| compound | system | method | remark | solute segregation energy, referenced to a substitutional site in bulk Rh (negative values favour segregation) [eV] |
|---|---|---|---|---|
| Pt at the Σ3 (112)[1-10] symmetric tilt grain boundary in fcc Rh | substituting on the most open Rh site, one solute atom per 0.71 nm² | r²SCAN | this method missed its lab check | -0.11 |